{"formula": "amorphous HfO2 with 6.7 OH per nm²", "case": "butylphosphonic acid adsorbed, 1.19 nm² cell, gas at 10 Pa", "xc": "transition-state theory on rev-vdW-DF2//r2SCAN+rVV10", "remark": "not checked against measurements; one patch of a glass that a learned potential made", "log10 of the equilibrium fractional coverage by the intact molecule, ignoring reactions (250 °C)": 0.0}
{"formula": "bare W(110) surface", "case": "MoF6 adsorbed on a full inhibitor layer of pyridine (bound by pyridine → C5H4N* + ½ H2; 4.7 per nm²), 1.48 nm² supercell, gas pressure 10 Pa", "xc": "transition-state theory on optB88-vdW//r2SCAN+rVV10", "remark": "not checked against measurements; each molecule is taken to wait as the bound ion; the adsorbed precursor is ionized, so this holds only at about one per cell; with estimated vibrations", "log10 of the equilibrium fractional coverage by the intact molecule, ignoring reactions (400 °C)": 0.0}
{"formula": "bare Ru(0001) surface", "case": "trihydrido(trimethylamine)aluminium adsorbed on a full inhibitor layer of aniline (bound by aniline → C6H6N* + ½ H2; 1.9 per nm²), 1.57 nm² supercell, gas pressure 10 Pa", "xc": "transition-state theory on r2SCAN+rVV10", "remark": "not checked against measurements; with estimated vibrations", "log10 of the equilibrium fractional coverage by the intact molecule, ignoring reactions (250 °C)": 0.0}
{"formula": "bare Mo(110) surface", "case": "tetrakis(dimethylamido)molybdenum adsorbed on a full inhibitor layer of acetic acid (bound by AcOH → C2H3O* + O* + ½ H2; 3.9 per nm²), 1.54 nm² supercell, gas pressure 10 Pa", "xc": "transition-state theory on r2SCAN+rVV10", "remark": "not checked against measurements; the adsorbed precursor is ionized, so this holds only at about one per cell; with estimated vibrations", "log10 of the equilibrium fractional coverage by the intact molecule, ignoring reactions (250 °C)": -4.0}
{"formula": "TiN(100) (clean surface)", "case": "bis(ethylbenzene)molybdenum adsorbed on a full inhibitor layer of butanal (bound by butanal → C4H7O* + ½ H2; 5.6 per nm²), less one molecule per cell,, 1.78 nm² supercell, gas pressure 10 Pa", "xc": "transition-state theory on r2SCAN+rVV10", "remark": "not checked against measurements; with estimated vibrations", "log10 of the equilibrium fractional coverage by the intact molecule, ignoring reactions (250 °C)": -6.5}
{"formula": "amorphous Al2O3 with 7.2 OH/nm²", "case": "tricarbonyl(cycloheptatriene)molybdenum adsorbed on a full inhibitor layer of butylphosphonic acid (bound by BuPO3H2 + OH* → PC4H10O3* + H2O; 5.4 per nm²), less one molecule per cell,, 1.11 nm² supercell, gas pressure 10 Pa", "xc": "transition-state theory on ωB97M-V//r2SCAN+rVV10", "remark": "not checked against measurements; one patch of a glass that a learned potential made; the reference layer relaxed to a lower form; the slab has a lower form; with estimated vibrations", "log10 of the equilibrium fractional coverage by the intact molecule, ignoring reactions (250 °C)": -6.5}
{"formula": "amorphous Si3N4 with 4.3 NH2 and 4.3 NH per nm²", "case": "tricarbonyl(trimethylenemethane)ruthenium adsorbed on a full inhibitor layer of acetylacetone (enol) (bound by Hacac + NH2* → C5H7O2* + NH3; 3.4 per nm²), less one molecule per cell,, 1.16 nm² cell, gas at 10 Pa", "xc": "transition-state theory on ωB97M-V//r2SCAN+rVV10", "remark": "not checked against measurements; one patch of a glass that a learned potential made; the slab has a lower form; with estimated vibrations", "log10 of the equilibrium fractional coverage by the intact molecule, ignoring reactions (250 °C)": -7.7}
{"formula": "amorphous SiO2 with 4.1 OH/nm²", "case": "MoO2Cl2 adsorbed on a full inhibitor layer of butanoic acid (bound by nPrCOOH + OH* → C4H7O2* + H2O; 3.4 per nm²), less one molecule per cell,, 1.45 nm² supercell, gas pressure 10 Pa", "xc": "transition-state theory on ωB97M-V//r2SCAN+rVV10", "remark": "not checked against measurements; one patch of a glass that a learned potential made; the slab has a lower form; with estimated vibrations", "log10 of the equilibrium fractional coverage by the intact molecule, ignoring reactions (400 °C)": -8.0}
{"formula": "bare C54-phase TiSi2(001)", "case": "Mo(C6H6)2 adsorbed, 1.57 nm² supercell, gas pressure 10 Pa", "xc": "transition-state theory on r2SCAN+rVV10", "remark": "not checked against measurements; a lower, reacted state exists; a structure isn't fully relaxed; the slab has a lower form", "log10 of the equilibrium fractional coverage by the intact molecule, ignoring reactions (250 °C)": -3.9}
{"formula": "hydroxylated monoclinic ZrO2 (-111) surface with a bridging OH density of 4.5 nm⁻²", "case": "dicarbonyl(methylcyclopentadienyl)(nitrosyl)molybdenum adsorbed, 1.33 nm² supercell, gas pressure 10 Pa", "xc": "transition-state theory on ωB97M-V//r2SCAN+rVV10", "remark": "not checked against measurements", "log10 of the equilibrium fractional coverage by the intact molecule, ignoring reactions (250 °C)": -4.5}
{"formula": "bare Cu(111) surface", "case": "(cyclopentadienyl)tris(dimethylamido)hafnium adsorbed on a full inhibitor layer of 1,3-dimethylimidazol-2-ylidene (bound by IMe → C5H7N2* + ½ H2; 3.4 per nm²), less one molecule per cell,, 1.48 nm² supercell, gas pressure 10 Pa", "xc": "transition-state theory on optB88-vdW//r2SCAN+rVV10", "remark": "not checked against measurements; with estimated vibrations", "log10 of the equilibrium fractional coverage by the intact molecule, ignoring reactions (250 °C)": -5.3}
{"formula": "amorphous Ta2O5 with 4.7 OH/nm²", "case": "methoxo(methyl)bis(methylcyclopentadienyl)hafnium adsorbed, 1.27 nm² supercell, gas pressure 10 Pa", "xc": "transition-state theory on r2SCAN+rVV10", "remark": "not checked against measurements; one patch of a glass that a learned potential made; the adsorbed molecule has a nearly broken bond; the slab has a lower form", "log10 of the equilibrium fractional coverage by the intact molecule, ignoring reactions (250 °C)": -0.6}